Simulation summary

monoclinic Rb2SrSn2Se4(010) slab in C2/m, film thickness 4.2 Å / HISS / ionisation energy 5.00 eV
rhombohedral Ag2CrBr6 in R-3, 2D sheet, 1-layer slab / r²SCAN+rVV10+SOC / ionisation energy 6.50 eV
rhombohedral Cd3Hg2STe4(11-20) slab in R3m, film thickness 4.5 Å / PBEsol / ionisation energy 5.31 eV
monoclinic Sr3Cd2P4(010) slab in C2/m, film thickness 4.3 Å / PBEsol / ionisation energy 3.11 eV
Ca2PbBr6, sheet / HSEsol / ionisation energy 7.75 eV
InAlAs2 in P3m1, (11-20) surface, 8.3 Å film / PBEsol / ionisation energy 5.31 eV
rhombohedral RbScTe2(11-20) slab in R-3m, film thickness 4.3 Å / LDA / ionisation energy 5.00 eV
rhombohedral Mg2Pb3S4Se(11-20) slab in R-3m, film thickness 8.0 Å / HSEsol (remark: doubtful: the cells may differ in a second way, such as a distortion that only some of them made, so their differences needn't come from the stated change) / ionisation energy 5.50 eV
orthorhombic RbO4Br(100) slab in Pnma, film thickness 9.4 Å / PBEsol+D3(BJ) / ionisation energy 7.02 eV
CaO3, film, in (010) orientation,, around 9 angstroms thick, outermost oxygen swapped out for selenium / LDA / ionisation energy 6.11 eV
monoclinic BeHg4Te5(010) slab in Cm, film thickness 4.5 Å / HSE06 / ionisation energy 5.53 eV
CoCl3 (cobaltic chloride), 2D sheet / HSE06 / ionisation energy 8.26 eV